First-principles data

Calculations on Ba₂TiGeO₆ (Pm3̄m, cubic) with r²SCAN+rVV10 yield a V/N of 12.2 Å³ per atom.
With r²SCAN+rVV10, we obtain for CsAsS6 (Pmn21) a V/N of 28.6 Å³ per atom.
Calculations on Ba₃Nb₂VO₉ (P3̄m1, trigonal) with r2SCAN yield a V/N of 13.6 Å³ per atom.
With r²SCAN+rVV10, we obtain for GaZrS₃Br (R3̄, rhombohedral) a V/N of 26.6 Å³ per atom.